DFT results

With hybrid DFT (HSE06), we obtain for N on C's site with added H near the interface of SiO2 on 4H-SiC(11-20) (2.4 Å into the 4H-SiC from interface 1) (remark: one site in one model; the passivant doesn't stay bonded at the defect; not checked against measurements) a binding energy (positive if bound) relative to interstitial H 6.8 Å into the 4H-SiC (Fermi level at mid-gap of 4H-SiC) of 2.84 eV and a binding energy (positive if bound) relative to interstitial H 6.8 Å into the 4H-SiC (Fermi level at the CBM of 4H-SiC) of 0.80 eV.